At the RPBE level, the (010) surface plane of TiGeSi (space group Fdd2, no. 43) (film thickness 4.3 Å) shows a density of states within about 0.2 eV of the Fermi level of 0.725 states/eV per atom.
According to optB88-vdW, the (10-10) surface plane of LiZrTa (space group P63/mmc, no. 194) (film thickness 16.5 Å) has a density of states within about 0.2 eV of the Fermi level of 0.958 states/eV per atom.
At the DFT-PBEsol level, the (11-20) surface of VTaC2 (space group R-3m) (7.7 Å film) shows a density of states within about 0.2 eV of the Fermi level of 0.649 states/eV per atom.
At the SCAN level, fcc metallic silver shows a density of states within about 0.2 eV of the Fermi level of 0.264 states/eV per atom and a mean Fermi velocity of 14.49 10⁵ m/s.